Within HSE06 (relaxed in HSE06), substitutional N on the O site in amorphous Ga-Zn-O (Ga:Zn = 1:1) (O site with Ga–O = 1.80 Å and Zn–O = 1.85, 1.96 Å before defect formation) (remark: a learned potential made the glass; not checked against measurements, and a related check on crystals missed; one site in one model) is found to have a (0/+) defect level below the bottom of the conduction band of 1.49 eV, a (−/0) defect level below the bottom of the conduction band of 1.05 eV, a (−/+) defect level above the top of the valence band of 1.85 eV, a (0/+) defect level above the top of the valence band of 1.62 eV and a (−/0) defect level above the top of the valence band of 2.07 eV.
Within B2GP-PLYP-D3(BJ)//ωB97X-D3(BJ), the gas-phase dissociation Fe(CO)3(NCMe) → Fe(CO)3 + MeCN (NCMe: acetonitrile) (remark: not checked against measurements; spin-contaminated) is found to have a D_0 of 0.89 eV.
the gas-phase dissociative ionization e⁻ + Ta(O)Me3 → Ta(O)Me2⁺ + CH3 + 2 e⁻ was studied in PBE0-D3(BJ)//ωB97X-D3(BJ) (remark: not checked against measurements), where its thermochemical reaction threshold ΔE(0 K) equals 10.69 eV.
An F atom (bonded to C, and to Ir of the surface) of intact adsorbed hexafluorobutadiene on Ir(111)-(2×2) with 0.25 ML of O in fcc sites (adsorbed at an areal density of 0.98/nm²) was studied in r2SCAN ΔSCF on r2SCAN+rVV10 geometries (remark: its lab check passed, but had no case like this; at best metastable, as a reacted form is lower; a bond of the surface opens), where its F 1s core-level binding energy (CLBE, Fermi-level reference, aligned to one measured peak) equals 684.91 eV.